Calculated properties

Within r2SCAN+rVV10, the reaction O-H* + SiHCl3 → O-SiCl3* + H2 on non-crystalline Al₂O₃ with 7.2 surface OH groups per square nanometer (lateral cell area: 1.11 nm²) (remark: this method missed its lab check on barriers; a higher saddle may lie on the way; includes a surface proton's move; one patch of a glass that a learned potential made; other bonds change too; the slab has a lower form) is found to have an activation barrier (from the adsorbed state) of 0.66 eV.
the aqueous oxidation of the Si-H bond of Si(SiH3)3-H (a cluster model of silicon) by peracetic acid with HF (microsolvated by 3 additional waters, 1 M etchant with its components preassociated, oxidation in a single step) was studied in ωB97M-V/C-PCM//B3LYP-D4 (remark: this method missed its lab check; B3LYP-D4 and ωB97M-V disagree, so the saddle may be misplaced; probably too high, as this functional overestimates saddles with a long O-O bond), where its Gibbs energy barrier at 25 °C (largest rise from the reactants or any minimum reached first) equals 147.6 kJ/mol and its log10 of the Eyring rate per bond in s⁻¹ (25 °C, 1 mol/L of preassociated etchant) equals -13.1.
Within HSE06-D3(BJ)//r2SCAN+rVV10 with a ωB97M-V cluster correction, the reaction O-H* + MoO2Cl2 → O-MoO2Cl* + HCl (first ligand exchange) on Si(111), with one OH on each top Si atom (1.15 nm² cell) (remark: not checked against measurements) is found to have an adsorption energy before reaction (negative if bound) of -1.04 eV, a reaction energy (from the separated reactants to the separated products) of -0.55 eV, a reaction energy (from the separated reactants to the adsorbed products, before desorption) of -0.89 eV and a desorption energy of the gaseous product of 0.35 eV.
The lanthanum–hydrogen complex (La_Hf–Hᵢ) in monoclinic hafnium oxide (charge +1, spin 1/2, about C1 symmetry, nucleus: La with 7 O at 2.28 to 2.45 Å and 1 H at 2.85 Å, part of the defect, 2.34 Å from the atom with the most spin) was studied in PBEsol on HSE06 geometries (remark: the isotropic part lacks core polarization), where its isotropic ¹³⁹La hyperfine coupling a equals 92.8 MHz and its axial ¹³⁹La hyperfine coupling b (A∥ = a + 2b) equals 47.0 MHz.
Within transition-state theory on r2SCAN+rVV10, one Kr atom in a-SiN:H with 20 at.% H (Si₄₄N₆₂H₂₆ model) (in a ring of 7 Si and 7 N atoms at the bottleneck of a single cell, with a closest contact of 2.42 Å (Kr–H), centered 1.71 Å from the nearest atom in the unperturbed amorphous structure) (remark: not checked against measurements; the glass is a bond-switching model; bonds of the glass change; uncertain by an order of magnitude or more; a real film may be far more permeable) is found to have a log10 of the permeability in mol/(m s Pa) (that cell's, dilute gas, 25 °C) of -86.4, a log10 of the permeability in mol/(m s Pa) (that cell's, dilute gas, 200 °C) of -59.9 and a log10 of the permeability in mol/(m s Pa) (that cell's, dilute gas, 400 °C) of -46.4.
Within RPBE + transition-state theory with a kT/h prefactor, a regular Si-O bond near the interface of HfO2/SiO2 on Si0.75Ge0.25(001) strained to Si (0.5 Å into the amorphous SiO2 from interface 1, the upper (001) face of Si0.75Ge0.25 against SiO2, total charge 0, reaction: Si-O + HF → Si-F + H-O) (remark: one path at one site in one model; not checked against measurements) is found to have a log10 of the zero-point-corrected forward rate per second (at 125 °C) of 1.2, a log10 of the zero-point-corrected forward rate per second (at 400 °C) of 6.2, a log10 of the zero-point-corrected reverse rate per second (at 125 °C) of 8.8 and a log10 of the zero-point-corrected reverse rate per second (at 400 °C) of 10.7.
Within ωB97M-V//r2SCAN+rVV10 with a CCSD(T) cluster correction, the reaction O-AlMe2* → O-Al(CH2)* + CH4 (hydrogen transfer between ligands; following O-H* + AlMe3 → O-AlMe2* + CH4; the grafted Al is bonded to one O and one OH of the surface) on alpha-cristobalite SiO₂ (101) surface, single silanol coverage 4.9 /nm² (1.63 nm² slab cell) (remark: not checked against measurements; a lower path may exist; other bonds change too) is found to have a reverse barrier (from the adsorbed products) of 4.47 eV.
Within harmonic transition-state theory on rev-vdW-DF2, the reaction Mo(CH2CHCH2)Cp(CO)* → MoCp(CO)* + CH2CHCH2* on Mo(110) (remark: this method missed its lab check on barriers) is found to have a log10 of the forward rate constant in s⁻¹ (200 °C) of 10.3, a log10 of the forward rate constant in s⁻¹ (300 °C) of 10.8 and a log10 of the forward rate constant in s⁻¹ (400 °C) of 11.1.